Within r2SCAN+rVV10, ZrTiS₄ (P4/nbm) (initial Pban structure) is found to have an energy relative to the P4/nbm structure of 0.000 meV/atom.